- Ir3Zn (No. 123): SevenNet-l3i5 (machine-learned potential) arithmetic mean of the Voigt and Reuss shear moduli 66.36 GPa, Hill Young's modulus EH 178.1 GPa, elastic modulus C11 368.0 GPa, elastic modulus C12 99.98 GPa, elastic modulus C13 163.8 GPa, elastic modulus C33 181.8 GPa
- ordered CsTa0.5Nb0.5O3 (No. 160): TASK average electron effective mass 1.56 mₑ
- Ti4N2PAs (No. 187): HSE06 calculated Eg 0.00 eV
- ZrZnAl2 (No. 123): PET-OMat-S (machine-learned potential) heat of formation -0.48 eV per atom
- BiAsSe3 (No. 160), at 1 GPa: LDA (VWN) calculated minimum direct energy gap 0.341 eV
- Cs3SO4F (No. 215): r2SCAN atomic volume 23.2 A^3/atom
- lead bismuth oxyiodide (No. 107): HSE06+BSE reflectance R at λ = 589 nm 24.86 %, n at 589 nm 2.989
- V3Ge (No. 123): optPBE-vdW density of electronic states g(E) within roughly 0.2 eV on either side of the Fermi level 1.036 states/eV per atom, Fermi velocity averaged over the Fermi surface 2.153 10⁵ m/s
- Cs2KSc3Te6 (No. 12): PBEsol directionally averaged hole effective mass (harmonic mean) 0.273 mₑ, arithmetic mean of the Voigt and Reuss shear moduli 18.56 GPa, Hill Young's modulus EH 46.73 GPa, ν_VRH 0.259, polycrystalline longitudinal elastic wave velocity vl 3.390 km/s
- FeIr3 (No. 123), (110) plane strained biaxially by +1.2%: PET-OMat-S (machine-learned potential) maximum zone-centre phonon frequency ω_max of the modelled cell 217.7 cm⁻¹, strain-induced change in total energy 6.410 meV atom⁻¹, average in-plane normal stress (+ tensile, − compressive) 6.153 GPa
- K2YO6Cl (Fm-3m): vdW-DF-cx (remark: without LO-TO splitting) top zone-centre optical mode 694 cm⁻¹
- ordered Sr2Cd0.5Hg0.5As2 (No. 8), (001) plane strained biaxially by +0.5%: PBEsol softest optical mode frequency at q = 0 (negative if unstable) 50.09 cm⁻¹